Simulation summary

compound & symmetry & case & method & result \\
\hline
Pt$_6$VTi & No. 123 & Au replacing Pt (next to 8 Pt and 4 V), 1 in 24 & r²SCAN+rVV10 & electronic density of states near the Fermi level (within about 0.4 eV) 0.610 states/eV per atom; spin polarisation in the vicinity of the Fermi level 48.11 %; total magnetic moment per cell 6.747 μB; maximum atom-resolved spin moment 1.863 μB \\
Zn$_2$AuZr & No. 216 & - & DFT (r2SCAN) & electronic density of states near the Fermi level (within about 0.4 eV) 0.321 states/eV per atom \\